Ti4Ta4W3 (C2/m), (110) surface, 8.9 Å film
functional: EAM (force field)
surface energy σ: 2.05 J/m²

Sr3Pd2Ge4 (C2/m), (110) surface, 7.8-Å-thick slab
functional: PBEsol
density of electronic states g(E) within roughly 0.2 eV on either side of the Fermi level: 0.611 states/eV per atom

CuAgB2Se4 (I-4)
functional: r2SCAN
calculated energy band gap: 1.99 eV

Sr6Pt2Au (P-31m), (11-20) surface, 11.1 Å film
functional: SOGGA
work function Φ: 2.57 eV

orthorhombic BaSi2, sodium atom occupying a silicon lattice site (Na_Si) (site 2 of 3), 1 out of 16
functional: DD-r2SCANH
calculated maximum bandgap in the neighbourhood of the Fermi energy: 0.413 eV
calculated highest occupied to lowest unoccupied eigenvalue gap: 0.413 eV
total magnetic moment per cell: 1 μB
largest on-site spin moment: 0.158 μB
measured: undoped BaSi2 (orthorhombic BaSi2 type, Pnma): band gap 1.3 eV (300 K, indirect)

Sr3Mg9Zn2 (Immm), neutral magnesium on the zinc site (Mg_Zn), calculated in a cell of 42 atoms
functional: vdW-DF3-opt1
density of electronic states g(E) within roughly 0.4 eV on either side of the Fermi level: 0.612 states/eV per atom

Rh4NiZnIn2 (P4/mmm), neutral indium vacancy defect (v_In) (site 1 of 2), calculated in a cell of 32 atoms
functional: r2SCAN-L
density of electronic states g(E) within roughly 0.4 eV on either side of the Fermi level: 0.718 states/eV per atom
spin polarization near E_F: -27.55 %
total magnetic moment per cell: 8.619 μB
largest on-site spin moment: 1.015 μB

Hf2InTe4 (P2/m), neutral In-on-Hf antisite (site 2 of 2), 28-atom cell, from the pure elements
functional: PET-OMAD-S (machine-learned potential)
defect formation energy: 1.81 eV

Ti3Rh (Cmcm), (001) surface, 8.8 Å film
functional: PET-OMAD-S (machine-learned potential)
surface energy σ: 1.99 J/m²

RbTlIn2Cl4 (P2/m)
functional: r2SCAN
formation enthalpy: -1.29 eV/atom

1T'-TaTe2 (C2/m), titanium atom occupying a tantalum lattice site (Ti_Ta) (site 1 of 2), 1 out of 9
functional: r2SCAN+D3(BJ)
lattice parameter a: 14.79 angstrom
cell length b: 3.667 angstrom
lattice constant c: 9.423 angstrom
avg. dopant–NN distance (6 neighbors): 2.808 angstrom
volume change per atom: 0.223 %

SrYPb6 (Fm-3m)
functional: PET-OMAD-S (machine-learned potential)
mean atomic volume: 28.9 Å³ per atom

In3N2P (Cmc21), cadmium atom occupying an indium lattice site (Cd_In) (site 3 of 3), 1 out of 12
functional: r2SCAN
substitution energy: 1.17 eV

TaMo3Ge4Si4 (Pm)
functional: r2SCAN+D3(BJ)-ATM
density of electronic states g(E) within roughly 0.4 eV on either side of the Fermi level: 0.196 states/eV per atom

PtInF6 (P-1), neutral fluorine vacancy defect (v_F) (site 1 of 3), calculated in a cell of 32 atoms
functional: r2SCAN
average nearest-neighbor outward relaxation at the defect site: -0.350 angstrom
max. displacement of host atoms: 0.702 angstrom

Sc3MoO6 (R-3), hafnium atom occupying a scandium lattice site (Hf_Sc), 1 out of 12
functional: HSE06
calculated maximum bandgap in the neighbourhood of the Fermi energy: 1.596 eV
largest on-site spin moment: 1.927 μB

Ti7Mn2 (C2/m), (001) surface, 17.9-Å-thick slab
functional: r2SCAN
work function Φ: 3.64 eV

InAlSe2 (Cc), (010) surface, 13.0-Å-thick slab
functional: LDA
electron affinity χ: 3.88 eV

LaHg2Tl (Fm-3m), neutral thallium on the lanthanum site (Tl_La), calculated in a cell of 32 atoms
functional: r2SCAN
density of electronic states g(E) within roughly 0.4 eV on either side of the Fermi level: 0.425 states/eV per atom

Cu2HgO4 (I41/amd), neutral interstitial hydrogen atom (H_i), 28-atom simulation cell, with respect to the elemental phases
functional: r2SCAN+D4
defect formation energy: -0.87 eV

La2Mg5Si3 (P4mm)
functional: r2SCAN
lattice parameter a: 4.370 angstrom
lattice constant c: 11.90 angstrom
crystallographic density D_x: 3.533 g/cm^3
average nearest-neighbor distance: 2.750 angstrom
avg. distance from La to its 12 NNs: 3.406 angstrom

Ag2HgGeS3Se (Cm), (010) surface, 4.0 Å film
functional: rMS-RPBEl
remark: doubtful: it includes the strain energy of another functional's geometry
surface energy σ: 0.15 J/m²

Hf3Ni2Si4 (C2/m)
functional: SevenNet-l3i5 (machine-learned potential)
lowest zone-center optical phonon frequency (negative if imaginary): 69.33 cm-1

tetragonal BaMoO4, ruthenium atom occupying a molybdenum lattice site (Ru_Mo), 1 out of 8
functional: r2SCAN
total magnetic moment per cell: 2 μB
largest on-site spin moment: 0.925 μB

Nb2ZnAl3 (P63/mmc), (10-10) surface, 4.4-Å-thick slab
functional: r2SCAN
surface energy σ: 2.05 J/m²

LaCrF6 (Fm-3m), neutral Cu interstitial, 32-atom cell, from the pure elements
functional: BEEF-vdW
remark: doubtful: it includes the strain energy of another functional's geometry
defect formation energy: 3.25 eV

Ti3Mn8Ga (P3m1)
functional: MS-B86bl
density of electronic states g(E) within roughly 0.4 eV on either side of the Fermi level: 1.064 states/eV per atom

HfTiZr2Se2Te6 (P1)
functional: r2SCAN+D3(BJ)
mean atomic volume: 28.7 Å³ per atom

Ti6O (Cmmm)
functional: r2SCAN
lattice parameter a: 4.465 angstrom
cell length b: 8.180 angstrom
lattice constant c: 5.752 angstrom
crystallographic density D_x: 4.793 g/cm^3
average nearest-neighbor distance: 2.189 angstrom
minimum interatomic distance: 2.043 angstrom

PtAl4Si (P4/mmm), Ga substituting for Si, 1 in 4
functional: LAK
density of electronic states g(E) within roughly 0.4 eV on either side of the Fermi level: 0.250 states/eV per atom

Zr2TaC2N (P3m1), (11-20) surface, 8.1-Å-thick slab
functional: MS-PBEl
work function Φ: 2.87 eV

Sc4PdGa3 (P4/mmm)
functional: r2SCAN
formation enthalpy: -0.74 eV/atom